DFT results

ZrTi$_2$O (space group Cmmm), (100) surface plane, 11.7 Å film by GGA-PBE → surface formation energy 1.77 J m⁻²
ordered Ga$_{0.6}$Al$_{0.4}$As$_{0.2}$Sb$_{0.8}$ (space group Cm), (010) surface plane, 4.3 Å film by rev-vdW-DF2 → conduction band minimum below the vacuum level 3.77 eV
Pt4SiGe3 (space group Pm) by r2SCAN+SOC (remark: doubtful: it includes the strain energy of another functional's geometry) → formation energy per atom -0.49 eV/atom
ZrPI (space group P3m1), sheet, 1 layer by r2SCAN+rVV10 → orientationally averaged effective hole mass (harmonic average) 0.377 m_0
Mg3ZnO4 (space group R-3m), (11-20) surface, 6.0 Å film by GGA-PBEsol → E$_{vac}$ − E$_{VBM}$ 4.81 eV
B1 LaAs, (110) surface plane, 15.3 Å film by r²SCAN → electronic density of states near the Fermi level (within about 0.2 eV) 0.163 states/eV per atom
TiSnS$_2$Se$_2$ (space group Pm), two-dimensional (2D) nanosheet, 1 layer by LDA → electronic density of states near the Fermi level (within about 0.2 eV) 0.184 states/eV per atom
wurtzite ZnSe (space group P6$_3$mc), (10$\bar{1}$0) surface plane, 3.5 Å film by GGA-PBEsol → E$_{vac}$ − E$_{VBM}$ 5.71 eV; vs experimental value: ZnSe (F-43m): ionisation energy 6.7 eV (approximate)
SnPtS4 (space group P2/m), sheet, 3 layers by PBE+D3(BJ) → orientationally averaged effective hole mass (harmonic average) 0.901 m_0
ordered HgS$_{0.5}$Se$_{0.5}$ (space group P3m1), (11$\bar{2}$0) surface plane, 6.4 Å film by GGA-PBEsol → surface formation energy 0.19 J m⁻²
Na$_2$LaLuS$_4$ (space group C2/m), (010) surface plane, 10.1 Å film by GGA-PBE → surface formation energy 0.74 J m⁻²
KScSn2O6 (space group Pmm2) by PW91 → volume 13.9 Å³/atom
ordered Al$_{0.25}$Ga$_{0.75}$As$_{0.75}$P$_{0.25}$ (space group R3m) by GGA-PBEsol → volume 22.1 Å³/atom
ordered Hf$_{0.5}$Zr$_{0.5}$SiO$_4$ (space group Cm), substitutional vanadium impurity at the Si site (site 2 of 2), 12.5% V by r²SCAN → total spin magnetic moment of the cell 1 Bohr magnetons, largest local spin magnetic moment μ$_{spin}$ 0.706 Bohr magnetons
Al$_3$NPAs (space group Imm2) by HSE06@PBE → theoretical lowest direct bandgap 1.213 eV
β-NaFeO2-type LiGaS$_2$, (100) surface plane, 6.5 Å film by PBE+D3(BJ) → conduction band minimum below the vacuum level 3.56 eV